tetraboron carbide (B$_4$C) in Cm, Al interstitial by DD-RSH-CAM (remark: a lower state may be missing; this method missed its lab check) => (+1/+3) transition level above the valence band 1.74 eV, (+1/+3) transition level below the conduction band 2.27 eV, (−1/+1) transition level above the valence band 2.65 eV, (−1/+1) transition level below the conduction band 1.37 eV, (−2/−1) double acceptor level above the valence band 3.43 eV, (−2/−1) double acceptor level below the conduction band 0.59 eV
zinc-blende carborundum, missing C atom adjacent to B substituting for C, lowest-energy configuration for each charge state by HSE06 (remark: not checked against measurements) => (−1/0) acceptor level above the valence band 2.03 eV, linear pressure coefficient of ε(0/-1) − E$_{VBM}$ -4 meV/GPa, pressure dependence of the (0/-1) level depth below E$_C$, d(E$_C$ − E$_T$)/dP 2 meV/GPa
monoclinic HfO2 in P21/c, Pd on Hf's site, net spin 0 μB at charge 0 and 1 μB at charge -1 by HSE06 => (−1/0) acceptor level above the valence band 2.33 eV, (−1/0) acceptor level below the conduction band 3.39 eV
zirconium(IV) oxide (ZrO$_2$) in Pca2$_1$, As substituting for O, at the 4a Wyckoff position with 3 Zr + 1 O neighbours, average distance 2.23 Å by HSE06 (remark: the host's gap may be too narrow; not checked against measurements) => (+1/+3) transition level above the valence band 2.67 eV, (+1/+3) transition level below the conduction band 2.85 eV, (−1/+1) transition level above the valence band 3.28 eV, (−1/+1) transition level below the conduction band 2.25 eV
α-gallium sesquioxide, Bi substituting for Ga by G₀W₀@r²SCAN + r²SCAN relaxation energies (remark: spin-orbit coupling matters here, and is left out; a charge may not be stable; the host's gap may be too narrow; not converged with the cell's size; not checked against measurements) => (+1/+2) double donor level above the valence band 2.42 eV, (0/+1) donor level above the valence band 2.54 eV
aluminium arsenide (AlAs), C interstitial by DD-RSH-CAM (remark: a lower state may be missing; a charge may not be stable; this method missed its lab check) => (+1/+2) double donor level above the valence band 0.03 eV, (+1/+2) double donor level below the conduction band 2.20 eV
Pd substituting for S in freestanding pentagonal-structured monolayer PdS$_2$ by rev-vdW-DF2 (remark: such values missed their lab check) => (−1/0) acceptor level above the valence band 1.57 eV, (−1/0) acceptor level below the conduction band -0.27 eV, ε(0/-1) vs. vacuum -4.21 eV
cubic scandium sesquioxide, P substituting for Sc, at the 8a Wyckoff position with 6 O nearest neighbours, average distance 2.12 Å by G₀W₀@r²SCAN + r²SCAN relaxation energies (remark: the host's gap may be too narrow; not converged with the cell's size; not checked against measurements) => (0/+2) transition level above the valence band 3.90 eV
h-BN in P63/mmc, Ni on B's site by DD-RSH-CAM (remark: less sure for a partly filled d or f shell; a charge may not be stable; this method missed its lab check) => (+1/+2) double donor level above the valence band 0.03 eV, (+1/+2) double donor level below the conduction band 6.70 eV, (−2/−1) double acceptor level above the valence band 6.65 eV, (−2/−1) double acceptor level below the conduction band 0.08 eV
normal spinel magnesium aluminium oxide, Fe substituting for Al by DD-RSH-CAM (remark: less sure for a partly filled d or f shell; the host's gap may be too wide; this method missed its lab check) => (+1/+2) double donor level above the valence band 0.98 eV, (+1/+2) double donor level below the conduction band 8.26 eV, (0/+1) donor level above the valence band 1.45 eV, (0/+1) donor level below the conduction band 7.78 eV, (−1/0) acceptor level above the valence band 6.09 eV, (−1/0) acceptor level below the conduction band 3.14 eV
silicon carbodiimide nitride (Si$_2$CN$_4$) in Aea2, Mg substituting for Si by r²SCAN with HSE06 band edges + a polaron self-interaction correction (remark: the host's gap may be too narrow) => (−2/−1) double acceptor level above the valence band 2.34 eV, (−2/−1) double acceptor level below the conduction band 3.43 eV
alpha-Al2O3 in R-3c, Bi on Al's site, in its lowest form at each charge by HSE06 (remark: not checked against measurements) => (0/+1) donor level above the valence band 2.79 eV, linear pressure coefficient of ε(+1/0) − E$_{VBM}$ 13 meV/GPa, pressure dependence of the (+1/0) level depth below E$_C$, d(E$_C$ − E$_T$)/dP 38 meV/GPa
N_i (intralayer) in free-standing monolayer 2H-MoTe$_2$ by r²SCAN+rVV10 + SOC (remark: such values missed their lab check) => (−2/−1) double acceptor level above the valence band 1.55 eV, (−2/−1) double acceptor level below the conduction band -0.51 eV, ε(-1/-2) vs. vacuum -3.40 eV
carbon (C) in Fd$\bar{3}$m, single vacancy adjacent to a single vacancy, lowest-energy configuration for each charge state by HSE06 (remark: the spin is unsure) => (−2/−1) double acceptor level above the valence band 3.10 eV, linear pressure coefficient of ε(-1/-2) − E$_{VBM}$ 1 meV/GPa, pressure dependence of the (-1/-2) level depth below E$_C$, d(E$_C$ − E$_T$)/dP 4 meV/GPa
vacancy of Se in free-standing monolayer WSe2 (2H) under 2% biaxial compression by r²SCAN+rVV10 (remark: such values missed their lab check) => (−1/0) acceptor level above the valence band 1.59 eV, (−1/0) acceptor level below the conduction band 0.18 eV, ε(0/-1) vs. vacuum -3.68 eV
sinoite (disilicon dinitride oxide), K substituting for Si by r²SCAN with HSE06 band edges (remark: an unsure finite-size correction; the host's gap may be too narrow; the carriers probably lie mostly on the host's atoms) => (−3/−2) triple acceptor level above the valence band 3.76 eV, (−3/−2) triple acceptor level below the conduction band 2.85 eV
interstitial sulfur atom inside an isolated MoS$_2$ monolayer (2H polytype) with both in-plane lattice constants reduced by 2% by r²SCAN+rVV10 + SOC (remark: the same atoms are lower as another defect; such values missed their lab check) => (−1/0) acceptor level above the valence band 1.70 eV, (−1/0) acceptor level below the conduction band 0.22 eV, ε(0/-1) vs. vacuum -4.33 eV
Ir atom inserted into amorphous HfO$_2$, mean over the most stable site of each cell by r²SCAN (remark: not checked against measurements; a learned potential made the glass) => (+1/+3) transition level above the valence band 1.62 eV, (−1/+1) transition level above the valence band 2.82 eV
gallium monoarsenide (GaAs), Ir interstitial, spin state with total moment 1 μB for defect charge 0 and 0 μB for defect charge -1 by r²SCAN (remark: this method missed its lab check) => (−1/0) acceptor level above the valence band 0.83 eV, (−1/0) acceptor level below the conduction band 0.13 eV
β-trisilicon tetranitride, missing N atom adjacent to O substituting for N, lowest-energy configuration for each charge state by HSE06 (remark: the pair may not be bound; its two charges lie on unlike sites or axes; not checked against measurements) => (0/+2) transition level above the valence band 2.02 eV, linear pressure coefficient of ε(+2/0) − E$_{VBM}$ 5 meV/GPa, pressure dependence of the (+2/0) level depth below E$_C$, d(E$_C$ − E$_T$)/dP 9 meV/GPa
an adatom of Ti on the Se face on free-standing monolayer WSSe (Janus 2H) by HSE06 (remark: such values missed their lab check) => (+1/+2) double donor level above the valence band -0.10 eV, (+1/+2) double donor level below the conduction band 2.34 eV, ε(+2/+1) vs. vacuum -5.91 eV
IGZO (ZnInGaO$_4$) in R3m, Sb substituting for Zn by DD-RSH-CAM + a hydrogenic model with r²SCAN's band mass (remark: the host's gap may be too wide) => (0/+1) donor level above the valence band 4.44 eV, (0/+1) donor level below the conduction band 0.03 eV
substitutional Pb on the Sn site in freestanding 1T-SnS$_2$ monolayer by r²SCAN+rVV10 + SOC (remark: such values missed their lab check) => (−1/0) acceptor level above the valence band 1.76 eV, (−1/0) acceptor level below the conduction band 0.19 eV, ε(0/-1) vs. vacuum -5.35 eV, (−2/−1) double acceptor level above the valence band 2.41 eV, (−2/−1) double acceptor level below the conduction band -0.45 eV, ε(-1/-2) vs. vacuum -4.70 eV
zinc telluride (ZnTe), Ni substituting for Zn by r²SCAN+rVV10 with HSE06 band edges (remark: spin-orbit coupling matters here, and is left out; less sure for a partly filled d or f shell; this method missed its lab check) => (−1/0) acceptor level above the valence band 1.14 eV, (−1/0) acceptor level below the conduction band 1.18 eV
alpha-diarsenic triselenide, In substituting for As, site 4e (3 × Se, mean bond length 2.42 Å) by DD-RSH-CAM (remark: a lower state may be missing; a charge may not be stable) => (−1/0) acceptor level above the valence band 1.97 eV, (−1/0) acceptor level below the conduction band 0.22 eV
gallium mononitride (GaN), Ni interstitial, spin state with total moment 2 μB for defect charge +2 and 1 μB for defect charge +1 by DD-r²SCAN => (+1/+2) double donor level above the valence band 1.70 eV, (+1/+2) double donor level below the conduction band 1.99 eV
cubic calcium difluoride, C interstitial by DD-RSH-CAM (remark: a lower state may be missing; the host's gap may be too wide; this method missed its lab check) => (+1/+2) double donor level above the valence band 6.77 eV, (+1/+2) double donor level below the conduction band 6.57 eV, (0/+1) donor level above the valence band 7.50 eV, (0/+1) donor level below the conduction band 5.84 eV, (−3/−2) triple acceptor level above the valence band 12.01 eV, (−3/−2) triple acceptor level below the conduction band 1.34 eV
ordered Sc$_{0.125}$Al$_{0.875}$N in Cm, Ru substituting for Sc, atomically ordered alloy by HSE06 (remark: less sure for a partly filled d or f shell; the host's gap may be too narrow) => (−2/−1) double acceptor level above the valence band 4.32 eV, (−2/−1) double acceptor level below the conduction band 1.05 eV
indium monophosphide (InP), I substituting for P by HSE06 + a hydrogenic model with r²SCAN's band mass => (+1/+2) double donor level above the valence band 1.38 eV, (+1/+2) double donor level below the conduction band 0.03 eV, (0/+1) donor level above the valence band 1.42 eV, (0/+1) donor level below the conduction band 0.00 eV
ordered Hf$_{0.5}$Zr$_{0.5}$O$_2$ in Pc, W substituting for Hf, spin state with total moment 2 μB for defect charge -2 and 1 μB for defect charge -3 by HISS (remark: one charge is never the lowest (negative U); this method missed its lab check) => (−3/−2) triple acceptor level above the valence band 5.88 eV, (−3/−2) triple acceptor level below the conduction band 0.61 eV
2H-tungsten(IV) sulfide in P6$_3$/mmc, Pd substituting for W by G₀W₀@r²SCAN + r²SCAN+rVV10 relaxation energies (remark: less sure for a partly filled d or f shell; a charge may not be stable; a doubtful quasiparticle; not converged with the cell's size; not checked against measurements) => (0/+1) donor level above the valence band 0.05 eV, (−2/−1) double acceptor level above the valence band 1.54 eV
extra aluminum atom in organosilicate glass (SiCOH) with one methyl group per three Si, mean over the most stable site of each cell by r²SCAN+rVV10 on r²SCAN geometries (remark: not checked against measurements; the glass is a bond-switching model) => (+1/+2) double donor level above the valence band 0.71 eV, (0/+1) donor level above the valence band 4.52 eV